First-principles data

Crystal  System  Functional  Remark  Result
unsupported 5-cation-layer (111) slab cleaved from ferroelectric o-HfO2 (Pca21)  polar axis ∥ c, uncapped, with in-plane lattice relaxation, areas quoted as cut  r2SCAN+rVV10  not checked against measurements  lower principal in-plane strain from the bulk's lattice (positive if tensile) -1.27 %; higher principal in-plane strain from the bulk's lattice (positive if tensile) -0.99 %
a-InGaZnO (In:Ga:Zn = 10:1:1)  O atom (bonded to 2 In and 1 Ga at 1.81 to 2.20 Å), defect-free quenched configuration #4  r²SCAN  such values missed their lab check; a learned potential made the glass  ¹⁷O NMR quadrupolar coupling parameter C_Q 4.51 MHz; EFG asymmetry parameter η 0.44